wurtzite GaN (P63mc), B on Ga's site next to Mn on Ga's site, charge +2, spin 1, about Cs symmetry, nucleus: Ga with 4 N at 1.93 to 2.03 Å, 3.19 Å from the atom with the most spin, mean of 2 alike by r2SCAN on HSE06 geometries (remark: the isotropic part lacks core polarization; in a test radical the isotropic part was over 25% off the all-electron value) -> isotropic hf interaction constant a of ⁶⁹Ga 30.0 MHz, Ga-69 dipolar hyperfine constant A_dip (A∥ = A_iso + 2A_dip) 2.29 MHz
Au₃Hf (Pmmn, no. 59), with the a axis shorter than b by RPBE -> a-axis length 4.8967 Å, cell length b 6.1608 Å, length of lattice vector c 4.9935 Å
amorphous GeSe2, reaction Ge-Se + HF → Ge-F + H-Se of one molecule with one Ge-Se bond, at one 2.56 Å bond picked for a low transition state, with the attacked Ge bonded to 2 Se, and the leaving Se to 2 Ge at an angle of 111° to the bond by r2SCAN+rVV10 (remark: a learned potential made the glass) -> calculated supercell bandgap at the Γ point prior to insertion of the molecule 1.29 eV, calculated Eg(Γ) of the cell in the reactant complex 1.29 eV, calculated Γ-point band gap of the cell at the transition state 1.33 eV, calculated band gap Eg of the simulation cell (Γ point, product) 1.30 eV
α-cristobalite SiO2(101) with 4.9 single silanols per nm², surface O atom (bonded to H and Si, and to Ta of the adsorbate; donating an H bond to O; 0.1 Å above the adsorbate-free surface's top heavy atom) beside intact adsorbed TaI5, coverage 0.61 per nm² by HSE06 ΔSCF on r2SCAN+rVV10 geometries (remark: its lab check passed, but had no case like this) -> O 1s core ionization energy (relative to the vacuum level of the surface with no adsorbate, calibrated using one experimental peak) 539.21 eV, O 1s chemical shift referenced to the substrate's own O 1s line 1.26 eV